DFT results

formula, space group, method, remark, zone-center LO phonon frequency [cm-1]
Li2ZrF6, P-31m, PBE+D3, the highest of several in any direction, 614
ZnCo2O4, Fd-3m, r2SCAN+D3, the highest of several, 707
pyrophanite (MnTiO3), R-3, r2SCAN+U, the highest of several in any direction; with HSE06's ε∞, 763
Cs₂HfF₆ (cesium hexafluorohafnate), "P3̄m1, trigonal", r2SCAN+rVV10, the highest of several in any direction, 539
scheelite-type lead molybdate, -, HSEsol, the highest of several in any direction, 931
spinel ZnFe2O4, Fd-3m, r2SCAN+rVV10, the highest of several; with HSE06's ε∞, 663
Ag₂MoO₄ (silver molybdate), "Fd3̄m, cubic", PBE0, the highest of several, 899
tetragonal potassium bifluoride, -, r2SCAN+D3, the highest of several in any direction, 1713
sanmartinite (zinc tungstate), -, PBE+U, the highest of several in any direction, 859
scheelite-type strontium molybdate, "I4₁/a, tetragonal", DFT (r2SCAN), the highest of several in any direction, 917
Na₂Ti₃O₇ (sodium trititanate), "P2₁/m, monoclinic", DFT (PBEsol), the highest of several in any direction, 935
beta-cesium sulfate, -, revPBE+D3, the highest of several in any direction, 1099